compound  symmetry  system  functional  remark  result
monoclinic HfZrV$_2$C$_3$N  P2/m, monoclinic  -  PET-OMAD-S (machine-learned potential)  -  cell volume per atom 10.3 Å3/atom
Cu6BiO8  Fm-3m  neutral C interstitial, 30-atom cell  AM05  -  electronic DOS in a window of about ±0.4 eV centered on the Fermi energy 0.484 states/eV per atom
ZrAu3  Pmmn  (100) surface, 12.0 Å film  MACE-MPA-0 (machine-learned potential)  -  E$_{surf}$ 1.11 J m-2
trigonal MgYAlGe$_2$(11$\bar{2}$0) surface  P3m1, trigonal  8.5 Å film  HISS  -  electron affinity (EA) 3.51 eV
zincblende magnesium sulphide  -  -  PET-OMat-S (machine-learned potential)  -  shear modulus (VRH average) 19.55 GPa; E$_{VRH}$ 52.48 GPa; single-crystal elastic constant C11 70.45 GPa; single-crystal elastic constant C12 47.74 GPa; single-crystal elastic constant C44 28.14 GPa; polycrystalline Poisson's ratio ν (Hill average) 0.342
triclinic Ti$_2$Sn$_3$Se$_{10}$  P$\bar{1}$, triclinic  Bi at the Se position ($\mathrm{Bi_{Se}}$) (site 2 of 5), 1 in 20  rVV10  -  ΔE$_{sub}$ 0.15 eV
hexagonal LaGa$_3$  P6$_3$/mmc, hexagonal  neutral Ga vacancy defect ($\mathrm{v_{Ga}}$), 24-atom cell, Ga-rich  HSE06  doubtful: it includes the strain energy of another functional's geometry  energy of formation 1.46 eV
La2NiGa6  Fm-3m  -  r²SCAN+rVV10  -  electronic DOS in a window of about ±0.2 eV centered on the Fermi energy 0.298 states/eV per atom
cubic Hf$_4$Zr$_4$Ir$_4$Co$_3$Ni  P$\bar{4}$3m, cubic  -  r2SCAN  not the ground state  ΔE$_f$ -0.69 eV per atom
tetragonal CrIr$_2$Rh  I4/mmm, tetragonal  -  OFR2  -  electronic DOS in a window of about ±0.2 eV centered on the Fermi energy 0.940 states/eV per atom; Fermi velocity averaged over the Fermi surface 4.549 10⁵ m/s; spin polarization around the Fermi energy 14.65 %; highest spin magnetic moment among all atomic sites 1.615 Bohr magnetons
Ca3Pd2Sn3  C2/m  (010) surface, 9.2 Å film  HSE06  -  electronic DOS in a window of about ±0.2 eV centered on the Fermi energy 0.401 states/eV per atom
monoclinic Ru$_2$Co$_2$NiSi$_{10}$(100) surface  C2/m, monoclinic  9.1 Å film  r2SCAN  -  electronic DOS in a window of about ±0.2 eV centered on the Fermi energy 0.385 states/eV per atom
orthorhombic Ta$_3$WIr$_4$  Pmmm, orthorhombic  -  HSE06  -  electronic DOS in a window of about ±0.4 eV centered on the Fermi energy 0.469 states/eV per atom
orthorhombic AgCu$_6$(110) surface  Immm, orthorhombic  10.5 Å film  HSE06  -  electronic DOS in a window of about ±0.2 eV centered on the Fermi energy 0.257 states/eV per atom
monoclinic LiAuS$_2$(100) surface  C2/m, monoclinic  10.1 Å film  BLYP  doubtful: it includes the strain energy of another functional's geometry  E$_{surf}$ 0.03 J m-2
monoclinic TaMoSe$_4$  Cm, monoclinic  two-dimensional structure, 1 layer  r²SCAN+SOC  doubtful: it includes the strain energy of another functional's geometry  ΔE$_f$ -0.82 eV per atom
Ta$_5$Nb$_2$Ni$_6$  -  film, in (10$\bar{1}$1) orientation,, about 8 Å thick (on the ordered crystal's own axes)  PBEsol  -  electronic DOS in a window of about ±0.2 eV centered on the Fermi energy 1.094 states/eV per atom
rhombohedral Cu$_2$SnBr$_6$  R$\bar{3}$, rhombohedral  -  r²SCAN+D3(BJ)  -  ΔE$_f$ -0.74 eV per atom
tetragonal BaZnSe$_2$  P4$_2$/m, tetragonal  -  HSE06  -  lattice parameter along the a axis 7.303 Å; unit cell dimension c 5.368 Å
trigonal ZrTi$_4$S$_{10}$  P$\bar{3}$m1, trigonal  P at the S position ($\mathrm{P_{S}}$) (site 3 of 5), 1 in 30  rVV10  -  electronic DOS in a window of about ±0.4 eV centered on the Fermi energy 0.272 states/eV per atom
monoclinic TaMoS$_3$Te  P2/m, monoclinic  two-dimensional structure, 2 layers  rVV10  -  energy of cleavage 0.52 J m-2
tetragonal Hf$_2$Ti$_3$CN$_4$(110) surface  I4mm, tetragonal  8.7 Å film  HSEsol  -  vacuum work function 2.55 eV
tetragonal CoAgAl$_2$(100) surface  I$\bar{4}$m2, tetragonal  9.1 Å film  r2SCAN  doubtful  electronic DOS in a window of about ±0.2 eV centered on the Fermi energy 0.603 states/eV per atom
tetragonal Ta$_2$Pt$_9$In  P4/mmm, tetragonal  neutral Ta on the Pt site ($\mathrm{Ta_{Pt}}$) (site 4 of 4), 24-atom cell, from the pure elements  r2SCAN  -  energy of formation 0.49 eV